DFT results

| formula | system | functional | remark | sum of the Bader charges of the atoms from the gas phase at the TS [e] | total Bader charge of the gas-derived atoms in the adsorbed product state [e] |
|---|---|---|---|---|---|
| amorphous SiO2 surface with 4.1 fluorine atoms per square nanometer | etch step (*O)3SiF + CHF3(g) → (*O)2SiF2 + *OCHF2 (CHF3 breaking the Si-O back bond), cleavage of the 1.64 Å bond of the Si initially coordinated by F at 1.56 Å and O at 1.61, 1.62 and 1.64 Å, cell area 1.45 nm² | r2SCAN+rVV10 | one patch of a glass that a learned potential made; one site of one small amorphous model; the surface is metastable, as it has a lower form; charges from the smooth valence density | -0.05 | -0.25 |